First-principles data

r²SCAN predicts that the (11-3) surface of intermetallic La5Au2 (space group C2/c, monoclinic) (remark: perhaps lowered by a distortion) has a surface energy of 0.85 J/m2.
r²SCAN gives the (111) surface of TiTa2B2 (titanium tantalum boride) (space group P4/mbm, tetragonal) a surface energy of 3.29 J/m2.
r²SCAN predicts that the (001) surface of intermetallic ScNiRu (space group Imma, orthorhombic) (non-spin-polarized) has a surface energy of 2.14 J/m2.
r²SCAN+rVV10 predicts that the (111) surface of AsTeSe (space group C2/m) has a surface energy of 0.26 J/m2.